DFT results

Cs2AgInCl6 double perovskite (space group Fm-3m) was studied in HSE06, where its theoretical E_gap equals 2.4 eV.

calcium lanthanum hafnium oxide (CaLa2HfO6) (space group P2_1/c) was studied in HSE06, where its theoretical E_gap equals 6.4 eV.

Lu4O35STa12 (space group Cm) was studied in HSE06, where its theoretical E_gap equals 3.0 eV.

BaHfO6TaTl (space group F-43m) was studied in HSEsol, where its theoretical E_gap equals 2.7 eV.

Within optB86b-vdW, 1T-titanium disulphide is found to have a theoretical E_gap of 0.0 eV. Experimentally, it has a band gap of 0.2 eV (approximate, degenerate semiconductor).

CaCo2Ru2Si4SrY2 (space group P4mm) was studied in r2SCAN, where its theoretical E_gap equals 0.0 eV.

AsCs4NbS3 (space group P1) was studied in HSE06+D3, where its theoretical E_gap equals 2.5 eV.

Within r²SCAN+rVV10, Bi3TeS2 (space group P-3m1) (remark: without spin-orbit coupling) is found to have a theoretical E_gap of 0.0 eV.

Within DD-r²SCANH with spin-orbit coupling, RbY2InSe4 (space group R-3m) is found to have a theoretical E_gap of 2.2 eV.

Within HSE06, CuGe2N3 (space group Cmc2_1) is found to have a theoretical E_gap of 2.5 eV.

Within r²SCANh, Ag23Br8ClS8 (space group Pm) is found to have a theoretical E_gap of 1.7 eV.

Within r2SCAN, scandium cobalt boride (ScCo3B2) (space group P6/mmm) (no spin) is found to have a theoretical E_gap of 0.0 eV.

Ta2O5 (ditantalum pentoxide) (space group Cm) was studied in HSE06, where its theoretical E_gap equals 3.9 eV. In experiments on Ta2O5 (phase not stated), the band gap is 3.85 eV (crystalline).

zirconium nickel silicide (Zr12Ni13Si11) (space group Pm) was studied in r2SCAN, where its theoretical E_gap equals 0.0 eV.

Within HSE06, LiCdScS3 (space group R-3m) is found to have a theoretical E_gap of 0.0 eV.

silver nickel tin telluride (AgNi2SnTe2) (space group P6_3/mmc) was studied in r2SCAN, where its theoretical E_gap equals 0.0 eV.

Within HSE06, BCa3O3Sb (space group P6_3/mmc) is found to have a theoretical E_gap of 2.9 eV.

C12FrN12O11Rb11S (space group P1) was studied in r²SCANh, where its theoretical E_gap equals 5.5 eV.

lithium nickel aluminum oxide (Li3Ni2Al3O8) (space group C2/m) was studied in r²SCAN+U, where its theoretical E_gap equals 2.6 eV.

copper aluminum oxide (CuAl3O6) (space group R3) was studied in r2SCAN, where its theoretical E_gap equals 1.2 eV.

O3SbSr (space group P2_1/c) was studied in r2SCAN, where its theoretical E_gap equals 1.5 eV.

SiSe2 (silicon(IV) selenide) (space group I4_1/a) was studied in HSE06, where its theoretical E_gap equals 3.3 eV. Measurements on SiSe2 (phase not stated) find a band gap of 2.4 eV.

Within HSE06, Ca3Ga2O12Te2 (space group I-42d) is found to have a theoretical E_gap of 3.4 eV.

thulium iridium boride (TmIr4B4) (space group P4_2/n) was studied in r2SCAN (remark: 4f levels left out), where its theoretical E_gap equals 0.0 eV. Measurements on TmIr4B4 (B4CeCo4 type, P42/nmc) find a band gap of 0 eV (a metal, no gap).